{"compound": "3C-SiC", "system": "B_C center, in its lowest form at each charge", "method": "hybrid DFT (HSE06)", "remark": "not checked against measurements", "hydrostatic strain-induced shift in formation energy for charge state q = -1 at ΔV/V = -1.5%, with EF at the valence band maximum [meV]": 116, "hydrostatic strain-induced shift in formation energy for charge state q = -1 at ΔV/V = +1.5%, with EF at the valence band maximum [meV]": -115, "ΔEf at -2% biaxial strain in the (001) plane, lowest-energy defect orientation, q = -1, EF = E_VBM [meV]": 116, "ΔEf at +2% biaxial strain in the (001) plane, lowest-energy defect orientation, q = -1, EF = E_VBM [meV]": -357, "change in defect formation energy at -1% strain under uniaxial stress along [110] for charge state -1, most favorable orientation, Fermi level at the VBM [meV]": -16, "change in defect formation energy at +1% strain under uniaxial stress along [110] for charge state -1, most favorable orientation, Fermi level at the VBM [meV]": -94}